PBE0-1/3 predicts that CdZnSn2As4 in I-4, no. 82 has a theoretical band gap of 1.59 eV.

PBEsol predicts that Li2H4O2BrI in Pmm2, no. 25 (under uniaxial strain of +1% in the [001] direction, other dimensions fixed) (remark: doubtful: two programs disagree under PBEsol) has a static dielectric constant of 12.1.

HSE06 gives AuAg3 in P63/mmc a density of states within about 0.2 eV of the Fermi level of 0.261 states/eV per atom.

HSE06+BSE predicts that Cs3Cl2I in P-3m1, no. 164 has a refractive index at 589 nm with excitons of 1.802.